Calculated properties

formula & space group & system & theory & remark & result \\
\hline
Al2SbAs & P-4m2, #115 & palladium on the aluminum site, atomically ordered alloy & r²SCAN+rVV10 & this charge state isn't settled & QTAIM charge of the Pd atom with the defect in the -1 charge state -0.32 e \\
Si-Si oxidation in the SiH2(OH)-SiH3 silicon cluster model by H2SO5(aq) & - & nonconcerted oxidation, 3 additional explicit H₂O, 1 M preformed etchant complex & ωB97M-V/SMD//B3LYP-D4 & this method missed its lab check & electronic energy of the entrance-channel complex relative to the separated-reactant asymptote -36.3 kJ/mol; electronic energy of the first transition structure (Si–O formation accompanied by H transfer) measured from the reactants at infinite separation 21.7 kJ/mol; electronic energy of the intermediate adduct with respect to the isolated reactants -6.6 kJ/mol; electronic energy of the second transition state relative to the separated reactants (Si-O forms, Si-Si breaks, O-O breaks and 2 H transfers) 36.7 kJ/mol; electronic energy of the product complex relative to the isolated reactants -584.4 kJ/mol \\